Simulation summary

[DFT-PBE] MnNi6Al (P4/mmm): a = 3.578 Å, unit-cell edge length c = 7.091 Å, crystallographic density D_x = 7.939 g/cm3, mean NN distance = 2.518 Å
[DFT-PBEsol] Ti2WNiSi4 (Pm), -1.2% biaxial strain in the (001) plane: a = 4.783 Å, lattice parameter b = 3.653 Å, unit-cell edge length c = 6.271 Å, crystallographic density D_x = 6.903 g/cm3, mean NN distance = 2.360 Å, shortest W nearest-neighbour distance = 2.543 Å
[DFT-PBE] InAlPAs (R3m): a = 4.118 Å, unit-cell edge length c = 20.34 Å, crystallographic density D_x = 4.131 g/cm3, mean NN distance = 2.498 Å
[DFT-PBEsol] HfWO4 (P4/mmm, #123): a = 3.533 Å, unit-cell edge length c = 4.857 Å, crystallographic density D_x = 11.68 g/cm3, mean NN distance = 2.126 Å, shortest W nearest-neighbour distance = 2.117 Å, maximum first-shell W–neighbour separation r_max = 2.117 Å
[DFT-PBEsol] Si4CGe3 (Amm2, #38), -1% uniaxial strain along [010]: a = 3.687 Å, lattice parameter b = 7.443 Å, unit-cell edge length c = 10.61 Å, crystallographic density D_x = 3.905 g/cm3, mean NN distance = 2.197 Å, shortest C nearest-neighbour distance = 2.088 Å
[DFT (LDA)] ScZnAlO4 (R3m), -1.5% biaxial strain in the (0001) plane: a = 3.141 Å, unit-cell edge length c = 25.36 Å, crystallographic density D_x = 4.629 g/cm3, mean NN distance = 1.902 Å, shortest Zn nearest-neighbour distance = 1.923 Å, maximum first-shell Zn–neighbour separation r_max = 1.945 Å
[DFT-PBE] Li3SeS2 (P4/mmm, #123), at 5 GPa: a = 2.870 Å, unit-cell edge length c = 10.61 Å, crystallographic density D_x = 3.115 g/cm3, mean NN distance = 2.627 Å, shortest Se nearest-neighbour distance = 2.870 Å, maximum first-shell Se–neighbour separation r_max = 2.872 Å
[DFT (r2SCAN)] MgCdZn2S4 (P3m1, #156), +0.75% biaxial strain in the (0001) plane: a = 3.966 Å, unit-cell edge length c = 12.89 Å, crystallographic density D_x = 3.743 g/cm3, mean NN distance = 2.381 Å, shortest Mg nearest-neighbour distance = 2.428 Å, maximum first-shell Mg–neighbour separation r_max = 2.455 Å
[rev-vdW-DF2] ordered W0.25Mo0.75O3 (Pm, #6), +1% biaxial strain in the (001) plane: a = 3.908 Å, lattice parameter b = 3.759 Å, unit-cell edge length c = 13.95 Å, crystallographic density D_x = 5.380 g/cm3, mean NN distance = 1.781 Å, shortest Mo nearest-neighbour distance = 1.681 Å
[DFT-PBE] Ta3W2Ru5 (P2/m, #10), at 16 GPa: a = 6.842 Å, lattice parameter b = 2.943 Å, unit-cell edge length c = 7.420 Å, crystallographic density D_x = 15.89 g/cm3, mean NN distance = 2.600 Å, shortest W nearest-neighbour distance = 2.604 Å
[DFT-PBEsol] Ge5SSe2Te2 (Cm, #8), -3% biaxial strain in the (001) plane: a = 6.893 Å, lattice parameter b = 3.875 Å, unit-cell edge length c = 16.96 Å, crystallographic density D_x = 5.967 g/cm3, mean NN distance = 2.672 Å, shortest Ge nearest-neighbour distance = 2.545 Å
[DFT-PBE] TaO2F (P42/mmc), at 1.5 GPa: a = 3.968 Å, unit-cell edge length c = 7.751 Å, crystallographic density D_x = 6.313 g/cm3, mean NN distance = 1.961 Å, shortest Ta nearest-neighbour distance = 1.938 Å, maximum first-shell Ta–neighbour separation r_max = 1.984 Å
[DFT-PBE] Pb2HfSnO6 (P4/mmm, #123): a = 4.152 Å, unit-cell edge length c = 8.228 Å, crystallographic density D_x = 9.456 g/cm3, mean NN distance = 2.233 Å
[DFT-PBE] Sm2Pt6Ni2P (Amm2): a = 4.064 Å, lattice parameter b = 17.38 Å, unit-cell edge length c = 5.383 Å
[DFT-PBE] ordered Ge0.5Si0.5O2 (C2221, #20): a = 7.164 Å, lattice parameter b = 7.171 Å, unit-cell edge length c = 7.111 Å, crystallographic density D_x = 2.995 g/cm3, mean NN distance = 1.667 Å
[DFT-PBE] RuCuAl (F-43m, #216), -1.5% biaxial strain in the (111) plane: a = 5.667 Å, crystallographic density D_x = 7.001 g/cm3, mean NN distance = 2.448 Å, shortest Ru nearest-neighbour distance = 2.449 Å, maximum first-shell Ru–neighbour separation r_max = 2.469 Å, strain along the (111) plane normal = 2.414 %